Computed values

Compound; System; Theory; Remark; Thermochemical threshold at 0 K [eV]
gas-phase ion-pair formation e⁻ + Al(NEt2)2 → Al(NEt2)⁺ + NEt2⁻ + e⁻; -; PBE0-D3(BJ)//ωB97X-D3(BJ); not checked against measurements; 8.82
the gas-phase dissociative electron attachment e⁻ + nPrOH → nPr + OH⁻; parent molecule: 1-propanol; CCSD(T)//ωB97X-D3(BJ); not checked against measurements; 2.19
polar dissociation of an isolated MoS2 molecule to MoS⁺ and S⁻ by electron impact; -; r2SCAN-D4//ωB97X-D3(BJ); not checked against measurements; 10.09
gas-phase dissociative ionization e⁻ + Co(EtCp)H → Co(EtCp) + H⁺ + 2 e⁻; -; PBE0-D3(BJ)//ωB97X-D3(BJ); not checked against measurements; 16.64
e + MgHCl → Cl + MgH+ + 2e (dissociative ionization, gas phase); -; CCSD(T)//ωB97X-D3(BJ); not checked against measurements; 11.81
polar dissociation of an isolated InBrI molecule to InI⁺ and Br⁻ by electron impact; -; ωB97M-V//ωB97X-D3(BJ); not checked against measurements; 7.01
the gas-phase dissociative ionization e⁻ + TiCl3(NH3) → TiCl2(NH3) + Cl⁺ + 2 e⁻; -; ωB97M-V//ωB97X-D3(BJ); not checked against measurements; 17.40
the gas-phase dissociative ionization e⁻ + TiF(NH2) → Ti(NH2)⁺ + F + 2 e⁻; -; B2GP-PLYP-D3(BJ)//ωB97X-D3(BJ); not checked against measurements; 12.73
process WSCl4(g) + e⁻ → WSCl3(g) + Cl⁺(g) + 2e⁻; -; B2GP-PLYP-D3(BJ)//ωB97X-D3(BJ); not checked against measurements; 15.99
electron-attachment-induced CO loss from gas-phase AlF3(CO) giving AlF3⁻; -; ωB97M-V//ωB97X-D3(BJ); not checked against measurements; -0.26
the gas-phase dissociative electron attachment e⁻ + IrO2I → IrO2 + I⁻; -; r2SCAN-D4//ωB97X-D3(BJ); not checked against measurements; -0.15
dissociation of an isolated WF4Cl molecule into WF3Cl and F⁻ upon capture of a free electron; -; PBE0-D3(BJ)//ωB97X-D3(BJ); "not checked against measurements; a ground state's spin is unsure"; 1.66
gas-phase dissociative ionization e⁻ + RhCp(CO)(NCMe) → Rh(CO)(NCMe)⁺ + Cp + 2 e⁻; NCMe: acetonitrile; PBE0-D3(BJ)//ωB97X-D3(BJ); "not checked against measurements; a ground state's spin is unsure"; 9.59
dissociative attachment of a free electron to NbF4Cl (gas phase, products NbF4⁻ and Cl); -; B2GP-PLYP-D3(BJ)//ωB97X-D3(BJ); not checked against measurements; 2.05
the gas-phase dissociative ionization e⁻ + BrF3 → BrF2 + F⁺ + 2 e⁻; -; ωB97M-V//ωB97X-D3(BJ); not checked against measurements; 19.76
gas-phase dissociative electron attachment e⁻ + ZrCl3(NHtBu) → ZrCl3 + NHtBu⁻; -; PBE0-D3(BJ)//ωB97X-D3(BJ); not checked against measurements; 3.47
gas-phase ion-pair formation e⁻ + SnEtCl3 → SnCl3⁻ + C2H5⁺ + e⁻; -; B2GP-PLYP-D3(BJ)//ωB97X-D3(BJ); not checked against measurements; 6.72
polar dissociation of an isolated IrH(CO)4 molecule to Ir(CO)4⁺ and H⁻ by electron impact; -; ωB97M-V//ωB97X-D3(BJ); not checked against measurements; 9.13
gas-phase dissociative ionization e⁻ + RuMeF3 → RuF3 + CH3⁺ + 2 e⁻; -; B2GP-PLYP-D3(BJ)//ωB97X-D3(BJ); "not checked against measurements; a ground state's spin is unsure"; 11.82
the gas-phase dissociative electron attachment e⁻ + SnF(NH2)2 → SnF(NH2) + NH2⁻; -; PBE0-D3(BJ)//ωB97X-D3(BJ); not checked against measurements; 0.63
dissociation of an isolated HCHO molecule into HCO and H⁻ upon capture of a free electron; -; ωB97M-V//ωB97X-D3(BJ); not checked against measurements; 2.95
gas-phase dissociative ionization e⁻ + GeMe(OMe)3 → Ge(OMe)3 + CH3⁺ + 2 e⁻; -; PBE0-D3(BJ)//ωB97X-D3(BJ); not checked against measurements; 13.32
gas-phase dissociative ionization e⁻ + SiHMe2 → SiHMe⁺ + CH3 + 2 e⁻; -; CCSD(T)//ωB97X-D3(BJ); not checked against measurements; 11.08
dissociation of an isolated C2H3Cl molecule into CH2CCl and H⁻ upon capture of a free electron; parent molecule: chloroethylene; B2GP-PLYP-D3(BJ)//ωB97X-D3(BJ); not checked against measurements; 4.05
the gas-phase dissociative electron attachment e⁻ + Mo(CO)5(CNMe) → Mo(CO)5⁻ + CNMe; CNMe: methyl isocyanide; ωB97M-V//ωB97X-D3(BJ); not checked against measurements; -0.01
the gas-phase dissociative ionization e⁻ + GeH2(vinyl) → GeH2 + C2H3⁺ + 2 e⁻; -; CCSD(T)//ωB97X-D3(BJ); not checked against measurements; 11.18
the gas-phase dissociative electron attachment e⁻ + InBr3 → InBr2⁻ + Br; -; PBE0-D3(BJ)//ωB97X-D3(BJ); not checked against measurements; -0.10
polar dissociation of an isolated SiFBr molecule to SiF⁺ and Br⁻ by electron impact; -; CCSD(T)//ωB97X-D3(BJ); not checked against measurements; 7.97
gas-phase dissociative electron attachment e⁻ + SnCl4(NCMe) → SnCl3(NCMe) + Cl⁻; NCMe: acetonitrile; B2GP-PLYP-D3(BJ)//ωB97X-D3(BJ); not checked against measurements; -0.10
reaction TiH3(g) + e⁻ → TiH2⁺(g, rearranged) + H⁻(g) + e⁻; -; CCSD(T)//ωB97X-D3(BJ); not checked against measurements; 9.04
gas-phase dissociative ionization e⁻ + InH2(NEtMe) → InH(NEtMe)⁺ + H + 2 e⁻; -; r2SCAN-D4//ωB97X-D3(BJ); not checked against measurements; 9.20
gas-phase dissociative ionization e⁻ + HfCpMe2 → HfMe2⁺ + Cp + 2 e⁻; -; PBE0-D3(BJ)//ωB97X-D3(BJ); not checked against measurements; 10.70